ordered Hf0.25Zr0.75O2 (space group P-4m2, no. 115); r2SCAN meta-GGA; ΔHf -3.71 eV per atom
NbSn2 (space group I4/mcm, no. 140); r2SCAN meta-GGA; ΔHf -0.07 eV per atom
Sc8C5F3 (space group P-4m2, no. 115); r2SCAN meta-GGA; ΔHf -1.58 eV per atom
Y2Hf3Ge4 (space group Pnma); r2SCAN meta-GGA; ΔHf -0.89 eV per atom
Mg3Hf4N8 (space group R-3m, no. 166); r2SCAN meta-GGA; ΔHf -1.36 eV per atom
Sn3VMo3SbO16 (space group Pm, no. 6); r2SCAN meta-GGA; ΔHf -1.93 eV per atom
Ba3Sr9Bi4I12 (space group Pm-3n); r2SCAN+rVV10; ΔHf -1.71 eV per atom
CrSi (space group P4/nmm, no. 129); DFT (PBEsol); ΔHf -0.37 eV per atom; vs measured: CrSi (P213): formation enthalpy -53.3 kJ/mol (298 K, Knudsen effusion mass spectrometry)
Hg6Cd11SnSe6S12 (space group P1, no. 1), treated as non-magnetic; r2SCAN+rVV10; ΔHf -0.54 eV per atom
La3Ta3N8 (space group P2_1/c, no. 14); r2SCAN meta-GGA; ΔHf -1.59 eV per atom
MoCoSi (space group Pnma, no. 62); r2SCAN meta-GGA; ΔHf -0.41 eV per atom
ZrInAl2 (space group I4/mmm, no. 139); r2SCAN meta-GGA; ΔHf -0.35 eV per atom
Rb15Ga(BF4)Br15 (space group R3m); r2SCAN+rVV10; ΔHf -2.11 eV per atom
V3O (space group P42/mnm); r2SCAN meta-GGA; ΔHf -1.09 eV per atom
Sr16Ca7TiGeW7O48 (space group P1, no. 1); r2SCANh; ΔHf -3.01 eV per atom
TlFe7Mo12O48 (space group P1, no. 1); r2SCAN+U; ΔHf -1.82 eV per atom